Calculated properties

Q: What does HSE06 give for Ca2Mg2AlON3 (P3m1)?
A: The E_form is -1.34 eV per atom.